DFT results

DFT (LDA) predicts that a Cd-on-Mg substitution (Cd_{Mg}) in MgAg2Zn (No. 225) (1 in 8) (remark: doubtful: it includes the strain energy of another functional's geometry) has a substitution energy of 0.66 eV.
r2SCAN+rVV10 gives a Ga-on-Al substitution (Ga_{Al}) in full-Heusler Co2FeAl (1 in 8) a substitution energy of 0.50 eV.
hybrid DFT (HSE06) gives a Ti-on-Eu substitution (Ti_{Eu}) in EuBi2O4Br (No. 123) (1 in 4) (remark: doubtful: the run may have ended in a false, metastable or unconverged electronic or spin state) a density of states N(E) averaged over approximately E_F ± 0.4 eV of 0.194 states/eV per atom, a degree of spin polarisation around E_F of 65.70 %, a net μ_spin per cell of 18.65 Bohr magnetons and a maximum site-projected spin moment of 6.234 Bohr magnetons.
HISS predicts that Pb4CdS5 (001) (No. 87) (8.8 Å film) (remark: doubtful: it includes the strain energy of another functional's geometry) has a surface energy σ of 0.23 J m-2.
DFT (r2SCAN) predicts that a Cl-on-Te substitution (Cl_{Te}) in moncheite (PtTe2) (1 in 18) has a lattice constant a of 4.027 Å, a length of lattice vector c of 5.617 Å, an average bond length at the dopant site (3 nearest neighbors) of 2.772 Å and a per-atom volume change ΔV/V_0 of 0.469 %.
r2SCAN+D3(BJ) predicts that a 2D sheet of TiSe2 (No. 166) (3 layers) has a density of states N(E) averaged over approximately E_F ± 0.2 eV of 0.232 states/eV per atom.
DFT-PBEsol gives Pb substituting for Ag (site 3 of 4) in Au5Ag4In6 (Cm) (1 in 12) a lattice constant a of 7.827 Å, a cell parameter along the b axis of 4.498 Å, a length of lattice vector c of 19.02 Å, an average bond length at the dopant site (10 nearest neighbors) of 3.085 Å and a per-atom volume change ΔV/V_0 of 0.927 %.
DFT (r2SCAN) gives a Mn-on-Ta substitution (Mn_{Ta}) (site 3 of 3) in HfTa5C6 (No. 12) (1 in 15) a density of states N(E) averaged over approximately E_F ± 0.4 eV of 0.283 states/eV per atom and a degree of spin polarisation around E_F of 8.08 %.
hybrid DFT (HSE06) predicts that CaMgAu4In2 (11-20) (No. 166) (7.1 Å film) has a work function Φ of 3.99 eV.
r2SCAN+SOC predicts that the (110) surface of La3Ag2Zn (P4/mmm) (10.6 Å film) has a density of states N(E) averaged over approximately E_F ± 0.2 eV of 0.982 states/eV per atom.
DFT (r2SCAN) gives Mg2ZnN2 (110) (No. 139) (8.8 Å film) an electron affinity χ of 3.22 eV.
DFT (r2SCAN) gives VSnS4 (No. 14) (remark: doubtful) a bulk modulus of 71 GPa.